First-principles data

HSE run on α-Al2O3, O_i–O_i pair, charge -1, spin 1/2, about C1 symmetry, nucleus: O with 4 Al at 1.81 to 2.03 Å, 4.05 Å from the atom with the most spin (remark: this charge is never the stable one) finished: smallest-magnitude principal value of the ¹⁷O hyperfine tensor = -18.0 MHz, ¹⁷O HFC principal value A_ii (second largest in magnitude) = -18.0 MHz, ¹⁷O A-tensor eigenvalue of largest magnitude = -37.8 MHz, core contribution to the ¹⁷O Fermi contact term = 4.92 MHz
scalar-relativistic r2SCAN run on free pair of neutral chromium and lanthanum atoms, state: lowest found, ratio: interaction energy / unscreened nuclear repulsion energy (remark: not checked against measurements) finished: screening function at an interatomic distance of 0.3 Å = 0.128, screening function at an interatomic distance of 0.35 Å = 0.101, screening function at an interatomic distance of 0.4 Å = 0.0807, screening function at an interatomic distance of 0.45 Å = 0.0649, screening function at an interatomic distance of 0.5 Å = 0.0516, screening function at an interatomic distance of 0.6 Å = 0.0332
ωB97M-V/SMD//B3LYP-D4 with no outer waters run on aqueous species RuF3(OH)2(H2O)²⁻, octahedral coordination, spin doublet finished: lowest Ru–F Wiberg bond index = 0.33, maximum Ru–F Wiberg bond index = 0.36, Wiberg index for the ruthenium–hydroxide bond = 0.56, Wiberg bond index (WBI) of the Ru–water bond = 0.26
r²SCAN run on Al-terminated L12 Al3Sc(100) with one adsorbed Cl atom per cell, A = 134 Å² per surface cell (remark: not checked against measurements) finished: share of surface-reflected electrons that conserve k∥ = 0.84, probability of electron reflection into another band = 0.13